First-principles data

Task: estimate the DFT-PBEsol result for the (110) surface of FeCoB (Fmmm) (7.1 Å film).
Answer: magnetic moment 1.03 Bohr magnetons per atom

Q: What does DFT (LDA) give for dhcp Co?
A: The magnetic moment is 1.56 Bohr magnetons per atom.
Measurements on Co (phase not stated) find a saturation moment per atom of 1.71 μB (ground state).

Task: estimate the DFT-PBEsol result for hexagonal MnSb (11-20) (P63/mmc) (slab thickness = 4.0 Å).
Answer: magnetic moment 1.47 Bohr magnetons per atom

Q: What does DFT-PBEsol give for a thin (010)-oriented layer of CoFe (slab thickness ca. 10 Å, Miller indices {110} in the underlying cubic lattice, Mn substitution at the outermost Fe positions)?
A: The magnetic moment is 2.30 Bohr magnetons per atom.

Q: What does DFT-PBEsol give for monoclinic CoCu4 (100) (C2/m) (slab thickness = 10.9 Å)?
A: The magnetic moment is 0.29 Bohr magnetons per atom.

Q: What does DFT-PBEsol give for orthorhombic CoNiCu2 (110) (Pmmm) (slab thickness = 8.1 Å)?
A: The magnetic moment is 0.53 Bohr magnetons per atom.

Q: What does SCAN give for trigonal TiCoGe (P31m)?
A: The magnetic moment is 0.28 Bohr magnetons per atom.

Task: estimate the PBE+U result for SmOCl (P4/nmm).
Answer: magnetic moment 1.67 Bohr magnetons per atom

Q: What does PBE+U give for rhombohedral CoF3 (10-10) (R-3c) (slab thickness = 5.9 Å) (remark: not the ground state)?
A: The magnetic moment is 1.00 Bohr magnetons per atom.

Task: estimate the DFT-PBE result for orthorhombic Fe3Co2Ni (100) (Cmmm) (slab thickness = 7.8 Å).
Answer: magnetic moment 2.11 Bohr magnetons per atom

Q: What does DFT-PBE give for Co2AlO4 (Fd-3m)?
A: The magnetic moment is 1.00 Bohr magnetons per atom.

Q: What does LDA (VWN) give for a (111) film of PdAu3 (about 9 Å thick, with Fe for the outermost Au)?
A: The magnetic moment is 1.18 Bohr magnetons per atom.

Task: estimate the DFT (LDA) result for the (11-20) surface of CoAl3 (R-3m) (5.6 Å film).
Answer: magnetic moment 0.17 Bohr magnetons per atom

Task: estimate the DFT-PBEsol result for lacunar spinel V4GaS8 (001) (F-43m) (slab thickness = 4.9 Å).
Answer: magnetic moment 0.23 Bohr magnetons per atom

Task: estimate the PBE0 result for a freestanding sheet of tolbachite (CuCl2) (4 monolayers).
Answer: magnetic moment 0.33 Bohr magnetons per atom

Task: estimate the DFT (r2SCAN) result for the (0001) surface of C40 VSi2 (P6222) (10.5 Å film).
Answer: magnetic moment 0.25 Bohr magnetons per atom